Calculations on V_O with 2 added F near the m-HfO2(001)/a-SiO2 interface (0.2 Å from interface 1 in m-HfO2) with HSE06 (remark: one site in one model; includes a wider rearrangement of the stack; not checked against measurements) yield a binding energy (positive if bound) relative to 2 free F atoms (charge 0 before and after) of 10.98 eV, a binding energy (positive if bound) relative to 2 free F atoms (charge -1 before and after) of 10.83 eV, a binding energy (positive if bound) relative to 2 free F atoms (charge -2 before and after) of 11.28 eV and a binding energy (positive if bound) relative to 2 free F atoms (Fermi level at the CBM of monoclinic HfO2) of 11.28 eV.
With HISS, we obtain for an O vacancy with added 2 F near the interface of amorphous Al2O3 on amorphous InGaZn4O7 (0.2 Å into the amorphous InGaZn4O7 from interface 2) (remark: one site in one model; a lower structure may be missing; not checked against measurements) a binding energy (positive if bound) relative to 2 free F atoms (Fermi level at the VBM of amorphous InGaZn4O7) of 4.28 eV and a binding energy (positive if bound) relative to 2 free F atoms (Fermi level at mid-gap of amorphous InGaZn4O7) of 7.68 eV.
With r2SCAN, we obtain for V_O + 2 F near the a-Al2O3/a-InGaZnO4 interface (at a depth of 0.4 Å in amorphous Al2O3 from interface 2) (remark: one site in one model; includes a wider rearrangement of the stack; not checked against measurements) a binding energy (positive if bound) relative to 2 free F atoms (charge 0 before and after) of 11.21 eV.
With r2SCAN, we obtain for an O vacancy with added 2 F near the interface of amorphous HfO2 on amorphous In2O3 (5.4 Å into the amorphous HfO2 from interface 1) (remark: one site in one model; a nearby site is lower; a lower state of another sort isn't counted; a lower structure may be missing; not checked against measurements) a binding energy (positive if bound) relative to 2 free F atoms (Fermi level at the VBM of amorphous In2O3) of 7.22 eV, a binding energy (positive if bound) relative to 2 free F atoms (Fermi level at mid-gap of amorphous In2O3) of 8.34 eV and a binding energy (positive if bound) relative to 2 free F atoms (Fermi level at the CBM of amorphous In2O3) of 9.47 eV.
With HSE06, we obtain for V_O + 2 F near the a-HfO2/a-InGa3Zn2O8 interface (at a depth of 2.0 Å in amorphous HfO2 from interface 1) (remark: one site in one model; not checked against measurements) a binding energy (positive if bound) relative to 2 free F atoms (charge +1 before and after) of 8.50 eV and a binding energy (positive if bound) relative to 2 free F atoms (charge 0 before and after) of 11.12 eV.
Calculations on V_O + 2 F near the a-HfO2/a-In3GaZn2O8 interface (at a depth of 0.5 Å in amorphous In3GaZn2O8 from interface 1) with HISS (remark: one site in one model; not checked against measurements) yield a binding energy (positive if bound) relative to 2 free F atoms (charge 0 before and after) of 9.93 eV and a binding energy (positive if bound) relative to 2 free F atoms (Fermi level at the CBM of amorphous In3GaZn2O8) of 9.93 eV.
With r2SCAN, we obtain for a near-interface O vacancy with 2 incorporated F atoms in an amorphous Al2O3/bixbyite In2O3(001) stack (7.3 Å away from interface 1, within the bixbyite In2O3) (remark: one site in one model; not checked against measurements) a binding energy (positive if bound) relative to 2 free F atoms (charge 0 before and after) of 9.79 eV, a binding energy (positive if bound) relative to 2 free F atoms (Fermi level at the VBM of bixbyite In2O3) of 5.96 eV, a binding energy (positive if bound) relative to 2 free F atoms (Fermi level at mid-gap of bixbyite In2O3) of 7.63 eV and a binding energy (positive if bound) relative to 2 free F atoms (Fermi level at the CBM of bixbyite In2O3) of 9.29 eV.
With HISS, we obtain for V_O + 2 F near the a-HfO2/a-InGaZn4O7 interface (at a depth of 0.2 Å in amorphous HfO2 from interface 1) (remark: one site in one model; not checked against measurements) a binding energy (positive if bound) relative to 2 free F atoms (charge 0 before and after) of 11.89 eV.
Calculations on V_O + 2 F near the a-SiO2/a-InGaZnO4 interface (at a depth of 3.1 Å in amorphous InGaZnO4 from interface 2) with r2SCAN (remark: one site in one model; not checked against measurements) yield a binding energy (positive if bound) relative to 2 free F atoms (charge 0 before and after) of 9.76 eV and a binding energy (positive if bound) relative to 2 free F atoms (Fermi level at the CBM of amorphous InGaZnO4) of 9.76 eV.
With HISS, we obtain for V_O + 2 F near the a-Al2O3/a-In3GaZn2O8 interface (at a depth of 0.4 Å in amorphous Al2O3 from interface 1) (remark: one site in one model; not checked against measurements) a binding energy (positive if bound) relative to 2 free F atoms (charge 0 before and after) of 11.42 eV.
Calculations on an O vacancy with added 2 F near the interface of SiO2 on the polar faces of GaN (a-SiO2/GaN(0001) Ga-face, interface 1, 0.7 Å into the a-SiO2) with r2SCAN (remark: one site in one model; not checked against measurements) yield a binding energy (positive if bound) relative to 2 free F atoms (charge 0 before and after) of 11.23 eV, a binding energy (positive if bound) relative to 2 free F atoms (Fermi level at the VBM of GaN) of 8.88 eV, a binding energy (positive if bound) relative to 2 free F atoms (Fermi level at mid-gap of GaN) of 11.23 eV and a binding energy (positive if bound) relative to 2 free F atoms (Fermi level at the CBM of GaN) of 11.23 eV.
Calculations on an N vacancy with added 2 F near the interface of Al2O3 on GaN(0001) (d = 1.5 Å into GaN, interface 1: Ga-polar GaN(0001)/Al2O3) with r2SCAN (remark: one site in one model; the defect moves or rebonds away from this site; includes a wider rearrangement of the stack; not checked against measurements) yield a binding energy (positive if bound) relative to 2 free F atoms (charge +1 before and after) of 8.85 eV, a binding energy (positive if bound) relative to 2 free F atoms (Fermi level at the VBM of GaN) of 7.11 eV, a binding energy (positive if bound) relative to 2 free F atoms (Fermi level at mid-gap of GaN) of 8.85 eV and a binding energy (positive if bound) relative to 2 free F atoms (Fermi level at the CBM of GaN) of 8.85 eV.
With r²SCAN+rVV10, we obtain for an S vacancy with added 2 F near the interface of amorphous SiO2 on monolayer MoS2 (z = 1.5 Å into the MoS2 monolayer, with z = 0 at interface 1) (remark: one site in one model; a nearby site is lower; a lower state of another sort isn't counted; includes a wider rearrangement of the stack; not checked against measurements) a binding energy (positive if bound) relative to 2 free F atoms (charge -2 before and after) of 8.14 eV.
Calculations on an O vacancy with added 2 F near the interface of amorphous HfO2 on monolayer WSe2 (at a depth of 2.0 Å in amorphous HfO2 from interface 1) with HSE06+D3(BJ) (remark: one site in one model; the defect moves or rebonds away from this site; includes a wider rearrangement of the stack; a lower structure may be missing; not checked against measurements) yield a binding energy (positive if bound) relative to 2 free F atoms (Fermi level at the VBM of monolayer WSe2) of 9.26 eV, a binding energy (positive if bound) relative to 2 free F atoms (Fermi level at mid-gap of monolayer WSe2) of 11.01 eV and a binding energy (positive if bound) relative to 2 free F atoms (Fermi level at the CBM of monolayer WSe2) of 12.76 eV.
Calculations on an O vacancy with added 2 F near the interface of amorphous Al2O3 on β-Ga2O3(-201) (at a depth of 1.1 Å in amorphous Al2O3 from interface 1) with HISS (remark: one site in one model; a lower structure may be missing; not checked against measurements) yield a binding energy (positive if bound) relative to 2 free F atoms (Fermi level at the VBM of β-Ga2O3) of 3.02 eV and a binding energy (positive if bound) relative to 2 free F atoms (Fermi level at mid-gap of β-Ga2O3) of 8.38 eV.
With HISS, we obtain for an O vacancy with added 2 F near the interface of Si4O5N2 on Si(001) (0.3 Å into the amorphous Si4O5N2 from interface 1) (remark: one site in one model; not checked against measurements) a binding energy (positive if bound) relative to 2 free F atoms (charge 0 before and after) of 10.13 eV, a binding energy (positive if bound) relative to 2 free F atoms (Fermi level at the VBM of Si) of 10.13 eV, a binding energy (positive if bound) relative to 2 free F atoms (Fermi level at mid-gap of Si) of 10.13 eV and a binding energy (positive if bound) relative to 2 free F atoms (Fermi level at the CBM of Si) of 10.13 eV.